DFT results

When rock salt indium monoselenide [No. 225] is calculated with DFT (LDA) (remark: doubtful), the energy relative to the R3m phase is 33.70 meV atom⁻¹.
When ordered Cd₀.₅Zn₀.₅Te [No. 115] is calculated with DFT-PBEsol, the energy relative to the R3m phase is -7.61 meV atom⁻¹.
We ran DFT-HSE06 on CGaMo₂ MAX phase (remark: doubtful: it includes the strain energy of another functional's geometry) and found that its energy relative to the R3m phase is 1.21 meV atom⁻¹.
When FHOZn [No. 31] is calculated with DFT-PBEsol, the energy relative to the R3m phase is 3.30 meV atom⁻¹.
When rock salt germanium telluride is calculated with r²SCAN+rVV10, the energy relative to the R3m phase is 25.08 meV atom⁻¹.
We ran DFT-r2SCAN on germanium carbide [No. 136] and found that its energy relative to the R3m phase is 102.7 meV atom⁻¹.
We ran LAK on ordered Mg₀.₅Zn₀.₅S [No. 122] (remark: doubtful: it includes the strain energy of another functional's geometry) and found that its energy relative to the R3m phase is -2.96 meV atom⁻¹.
We ran PBEsol+D3(BJ) on aluminum monotelluride [No. 166] (started as R-3m) (remark: doubtful: it includes the strain energy of another functional's geometry) and found that its energy relative to the R3m phase is 4.20 meV atom⁻¹.
We ran rev-vdW-DF2 on 2H-tungsten ditelluride and found that its energy relative to the R3m phase is -4.46 meV atom⁻¹.
When AlSe [P63/mmc] is calculated with PET-OMAD-S (machine-learned potential) (remark: doubtful: it includes the strain energy of another functional's geometry), the energy relative to the R3m phase is 314.3 meV atom⁻¹.
When wurtzite magnesium telluride is calculated with r²SCAN+rVV10, the energy relative to the R3m phase is -0.46 meV atom⁻¹.